| formula | symmetry | case | functional | density of states within about 0.4 eV of the Fermi level [states/eV per atom] |
|---|---|---|---|---|
| ZrRu6P4 | P-6m2, no. 187 | neutral vacancy on the P sublattice (6-fold site), periodic cell with 33 atoms | r2SCAN+SOC | 0.463 |